{"formula": "molybdenum silicide Mo3Si", "sg": "Pm-3n", "case": "Ar trapped at a vacancy of Si, Ar coordinated by 12 Mo", "xc": "r²SCAN", "smallest ħω of the three localized Ar modes in a rigid host lattice [meV]": 11, "Ar vibrational energy ħω (middle of three modes, frozen host lattice) [meV]": 15, "highest vibrational mode energy ħω of Ar (host atoms fixed) [meV]": 15}
{"formula": "molybdenum nitride MoN", "sg": "Pnma", "case": "Ar trapped at a vacancy of Mo, Ar coordination: 6 N + 8 Mo", "xc": "r²SCAN", "smallest ħω of the three localized Ar modes in a rigid host lattice [meV]": 32, "Ar vibrational energy ħω (middle of three modes, frozen host lattice) [meV]": 36, "highest vibrational mode energy ħω of Ar (host atoms fixed) [meV]": 45}